First-principles data

| Formula | Space group | Theory | Result |
|---|---|---|---|
| NaGaCl3 | P21/m | r2SCAN+rVV10 | convex hull distance ΔE_hull 0.0 meV atom⁻¹; cohesive energy 3.27 eV per atom; density 2.57 g/cm3 |
| RaUO4 | Pbcm, orthorhombic | r²SCAN | closest U–O contact distance 1.91 Å; closest Ra–O contact distance 2.80 Å |
| Ni5ZnAl2 | I4/mmm, tetragonal | r²SCAN | interband part of Im ε(ω) at a photon energy of 0.5 eV 82; interband part of Im ε(ω) at a photon energy of 0.75 eV 49; interband part of Im ε(ω) at a photon energy of 1 eV 31; interband part of Im ε(ω) at a photon energy of 1.25 eV 20; interband part of Im ε(ω) at a photon energy of 1.5 eV 19; interband part of Im ε(ω) at a photon energy of 2 eV 17 |
| Y3CoIn | P-1, triclinic | r²SCAN | shortest Co–Co distance 2.28 Å; closest Y–Co contact distance 2.73 Å; shortest In–In distance 2.95 Å |